Calculated properties

TbPd2Sn (Fm-3m, cubic), (110) face, 9.5 Å thick layer | HSE (remark: doubtful) | density of states within about 0.2 eV of the Fermi level 0.410 states/eV per atom
B7N5P2 (R3m) | r²SCAN | lattice constant a 2.741 Å | lattice constant c 47.93 Å